r2SCAN run on Ti2ZnO [Cmcm, no. 63] finished: E_form = -1.47 eV per atom
PBEsol+D3 run on NaInGeS4 [I-4, no. 82] finished: E_form = -0.76 eV per atom
PBEsol run on ZnBH5 [C2/c, no. 15] finished: E_form = 0.05 eV per atom
SevenNet-l3i5 (machine-learned potential) run on Ti3Pt3Ge2Si [Imm2, no. 44] finished: E_form = -0.92 eV per atom
PET-OMat-S (machine-learned potential) run on Ti3TaAl2N2 [P-3m1, no. 164], ordered, space group P-3m1, 17% unlike pairs finished: E_form = -1.09 eV per atom
vdW-DF-cx run on ordered Zr0.5Ti0.5PtSi [P-4m2, no. 115] (remark: doubtful: it includes the strain energy of another functional's geometry) finished: E_form = -0.97 eV per atom
PBEsol run on wadsleyite (Mg2SiO4) [Imma] finished: E_form = -2.86 eV per atom [observed: formation enthalpy = -2142 kJ/mol (β, 298 K, assessed from calorimetry and phase equilibria)]
HSE06 run on Sr3VN3 [Cmcm] finished: E_form = -1.00 eV per atom
r2SCAN run on CdMg7S6Se2 [P3m1] finished: E_form = -1.49 eV per atom
r2SCAN run on CdH12TeO9 [R3, no. 146] finished: E_form = -1.10 eV per atom
r2SCAN+D3(BJ) run on Ba2BiSb3S8 [Cm, no. 8] finished: E_form = -1.00 eV per atom
PET-OMat-S+D3(BJ) (machine-learned potential) run on AgAuAl2S4 [P2221, no. 17] finished: E_form = -0.74 eV per atom
r2SCAN run on ordered Mg0.25Hg0.75Te [P-43m, no. 215] finished: E_form = -0.40 eV per atom
PET-OMat-S (machine-learned potential) run on ordered BeHgSe1.5Te0.5 [Cm, no. 8] finished: E_form = -0.31 eV per atom
r2SCAN run on Y4N2STeSe [P-1, no. 2], ordered, space group P-1, 60% unlike pairs finished: E_form = -2.09 eV per atom
AM05 run on Ta8Ge [I4/mmm] (remark: doubtful: it includes the strain energy of another functional's geometry) finished: E_form = -0.06 eV per atom
PET-OMat-S (machine-learned potential) run on Cr2TaNb2N5 [P1, no. 1] finished: E_form = -0.76 eV per atom
BLYP run on Cd2SiTe4 [I-42m, no. 121] (remark: doubtful: it includes the strain energy of another functional's geometry) finished: E_form = -0.28 eV per atom
LDA run on Mn8O [Fm-3m, no. 225] (remark: doubtful: the cell isn't fully relaxed) finished: E_form = -0.33 eV per atom
PET-OMAD-S (machine-learned potential) run on V3WCN2 [Imm2, no. 44] finished: E_form = -0.79 eV per atom
r2SCAN run on HfTiFe3P2 [R3m, no. 160] finished: E_form = -0.54 eV per atom
HSE06 run on Pt4NiCd [P4/mmm, no. 123] (remark: doubtful: it includes the strain energy of another functional's geometry) finished: E_form = -0.28 eV per atom
PBEsol run on Mg2Sn2SiO8 [C2/m, no. 12] finished: E_form = -2.19 eV per atom
rev-vdW-DF2 run on Mg2In2S3Te2 [P-3m1] finished: E_form = -0.86 eV per atom